Calculated properties

vdW-DF predicts that Rb2TiBr6 in Fm-3m has a longitudinal wave speed c_L in a polycrystal of 2.433 km/s, a transverse sound velocity v_t of the polycrystalline aggregate of 1.319 km/s and a θ_D^el of 133.4 K.
r2SCAN meta-GGA gives Ba4MgCd3 in Im-3m a longitudinal wave speed c_L in a polycrystal of 2.788 km/s, a transverse sound velocity v_t of the polycrystalline aggregate of 1.637 km/s and a θ_D^el of 159.6 K.
DFT (PBEsol) predicts that ordered Al0.5Ga0.5PTe2Se2 in P1 has a longitudinal wave speed c_L in a polycrystal of 2.796 km/s, a transverse sound velocity v_t of the polycrystalline aggregate of 1.603 km/s and a θ_D^el of 174.1 K.
DFT (PBEsol) gives the magnesium zinc cadmium oxide Mg4ZnCdO6 in C2 a longitudinal wave speed c_L in a polycrystal of 7.416 km/s, a transverse sound velocity v_t of the polycrystalline aggregate of 4.210 km/s and a θ_D^el of 644.8 K.
DFT (PBEsol) predicts that Li2MgSSe3Zr in Pm has a longitudinal wave speed c_L in a polycrystal of 4.635 km/s, a transverse sound velocity v_t of the polycrystalline aggregate of 2.710 km/s and a θ_D^el of 333.5 K.
DFT (PBEsol) predicts that ordered Sn0.375Si0.125Ge0.5C in Fmm2 has a longitudinal wave speed c_L in a polycrystal of 7.363 km/s, a transverse sound velocity v_t of the polycrystalline aggregate of 4.485 km/s and a θ_D^el of 625.9 K.
SevenNet-0 (machine-learned potential) gives TiTaNbIr intermetallic in F-43m a longitudinal wave speed c_L in a polycrystal of 4.569 km/s, a transverse sound velocity v_t of the polycrystalline aggregate of 1.361 km/s and a θ_D^el of 181.2 K.
PET-OMat-S+D3(BJ) (machine-learned potential) predicts that perovskite caesium calcium hydride has a longitudinal wave speed c_L in a polycrystal of 4.186 km/s, a transverse sound velocity v_t of the polycrystalline aggregate of 2.638 km/s and a θ_D^el of 323.9 K.
DFT (PBEsol) predicts that the manganese vanadium sulfide Mn2VS4 in C2/m has a longitudinal wave speed c_L in a polycrystal of 5.839 km/s, a transverse sound velocity v_t of the polycrystalline aggregate of 3.551 km/s and a θ_D^el of 481.9 K.
SevenNet-0 (machine-learned potential) gives half-Heusler CoGeNb a longitudinal wave speed c_L in a polycrystal of 5.023 km/s, a transverse sound velocity v_t of the polycrystalline aggregate of 1.987 km/s and a θ_D^el of 265.9 K.
DFT (PBEsol) gives Y2TaNbN4O2 in Pm a longitudinal wave speed c_L in a polycrystal of 6.216 km/s, a transverse sound velocity v_t of the polycrystalline aggregate of 3.126 km/s and a θ_D^el of 446.0 K.
DFT (PBEsol) gives the lutetium scandium iridium oxide Lu4Sc2IrO12 in P1 a longitudinal wave speed c_L in a polycrystal of 5.472 km/s, a transverse sound velocity v_t of the polycrystalline aggregate of 2.871 km/s and a θ_D^el of 416.2 K.